DFT results

At the r2SCAN ΔSCF on HSE06 geometries level, an O atom (bonded to 2 Si at 1.61 to 1.64 Å with an angle of 149°; 2.4 Å from the defect's centre; 0.4 Å into the amorphous SiO2 from the interface) at interstitial H (charge +1; 0.6 Å into the Si from the interface) in a stack of SiO2-covered Si(110) (remark: atoms' shifts narrowly missed their lab check; one small model of the interface) shows a core-level O 1s binding-energy shift (relative to the same atom without the defect) of 0.78 eV.

According to r2SCAN, interstitial Ga (Ga_i) diffusion in zinc-blende InP [F-43m, cubic] (path: the lowest for long-range travel, charge +3) (remark: this method missed its lab check) has a migration barrier at a hydrostatic volume change of -1.5% of 1.462 eV, a migration barrier at a hydrostatic volume change of +1.5% of 1.338 eV, a migration barrier at -2% biaxial strain in the (001) plane in the most favourable orientation of 1.392 eV, a migration barrier at +2% biaxial strain in the (001) plane in the most favourable orientation of 1.287 eV, a migration barrier at -1% strain under uniaxial stress along [110] in the most favourable orientation of 1.375 eV and a migration barrier at +1% strain under uniaxial stress along [110] in the most favourable orientation of 1.367 eV.